DFT results

## TaNb$_3$Ru$_4$(010) slab (No. 65), 6.0 Å thick layer
RPBE results
average DOS within approximately ±0.2 eV of the Fermi level: 1.196 states/eV per atom

## BaFe$_2$S$_3$(110) slab (No. 63), 6.6 Å thick layer
DFT (LDA) results
remark: doubtful
average DOS within approximately ±0.2 eV of the Fermi level: 0.820 states/eV per atom

## Ti4CN (Cmmm)
DFT-PBE results
average DOS within approximately ±0.2 eV of the Fermi level: 0.584 states/eV per atom

## CaF2-type PtAl$_2$(110) slab, 6.3 Å thick layer
DFT-PBE results
remark: doubtful
average DOS within approximately ±0.2 eV of the Fermi level: 0.594 states/eV per atom

## TaW$_2$Si$_6$(001) slab (No. 69), 6.9 Å thick layer
DFT (LDA) results
average DOS within approximately ±0.2 eV of the Fermi level: 0.554 states/eV per atom

## Fe$_2$CoPd(110) slab (No. 123), 5.8 Å thick layer
DFT-PBE results
average DOS within approximately ±0.2 eV of the Fermi level: 0.719 states/eV per atom
spin polarization near the Fermi level: -56.04 %
largest atomic spin magnetic moment: 2.973 μ_B

## MoSi2-type Au$_2$Al (No. 139)
DFT-PBE results
average DOS within approximately ±0.2 eV of the Fermi level: 0.239 states/eV per atom
Fermi-surface average of v$_F$: 11.55 10⁵ m/s

## Ta$_2$NbRu$_3$(110) slab (No. 123), 6.4 Å thick layer
DFT-PBE results
average DOS within approximately ±0.2 eV of the Fermi level: 0.745 states/eV per atom

## AlTaCSi(11$\bar{2}$0) slab (No. 160), 9.1 Å thick layer
DFT (r2SCAN) results
average DOS within approximately ±0.2 eV of the Fermi level: 0.309 states/eV per atom

## epsilon-Ti$_2$N(100) slab (No. 136), 7.4 Å thick layer
DFT (LDA) results
average DOS within approximately ±0.2 eV of the Fermi level: 1.229 states/eV per atom

## SnSi$_4$C$_3$Ge$_2$(11$\bar{2}$0) slab (No. 160), 5.3 Å thick layer
DFT-PBEsol results
average DOS within approximately ±0.2 eV of the Fermi level: 0.231 states/eV per atom

## Ni3Sn-type Ti$_3$In
DFT (LDA) results
remark: doubtful
average DOS within approximately ±0.2 eV of the Fermi level: 0.869 states/eV per atom

## Ta$_2$AsP(010) slab (No. 44), 5.1 Å thick layer
DFT-PBEsol results
average DOS within approximately ±0.2 eV of the Fermi level: 0.942 states/eV per atom

## NiRu(110) slab (No. 123), 7.2 Å thick layer
vdW-DF-cx results
average DOS within approximately ±0.2 eV of the Fermi level: 1.738 states/eV per atom

## α-ThSi2-type LaSi$_2$(100) slab (No. 141), 4.3 Å thick layer
DFT-PBE results
remark: doubtful
average DOS within approximately ±0.2 eV of the Fermi level: 0.308 states/eV per atom

## NiAs-type NiBi(10$\bar{1}$0) slab (No. 194), 3.6 Å thick layer
DFT-PBEsol results
average DOS within approximately ±0.2 eV of the Fermi level: 1.319 states/eV per atom